DFT results

Ti2Ru [I4/mmm] was studied in r2SCAN, where its volume per atom equals 15.2 Å³ per atom.

Within isotropic Eliashberg theory in PBEsol, Zr6OsBi2 [P-62m] is found to have an isotropic Eliashberg T_c of 5.8 K.

Within r²SCAN+rVV10, InSiHS [P2_1/m] is found to have a m_e* of 0.36 mₑ.

Within r2SCAN, ThMgAlH [P-6m2] is found to have a crystallographic density D_x of 6.22 g/cc, a cohesive energy per atom of 3.66 eV atom⁻¹ and a N(E_F) of 0.075 per eV per atom.